| Compound | Symmetry | System | Method | Result |
|---|---|---|---|---|
| HfSiO$_{4}$ | Cmmm | - | SCAN | hole eff. mass (directional harmonic avg.) 1.672 mₑ |
| In$_{4}$N$_{3}$As | Pmm2 | under 20 GPa | PBEsol | maximum first-shell bond length around indium 2.108 Å; change in cell volume -13.02 % |
| BeZn2S2Se | Imm2 | - | GLLB-SC | conduction-band effective mass 0.23 mₑ |
| InGa4AlAs6 | Cm | - | PET-OMat-S (machine-learned potential) | wavenumber of the lowest-lying optical phonon at the Brillouin zone centre (negative if imaginary) 40.54 1/cm |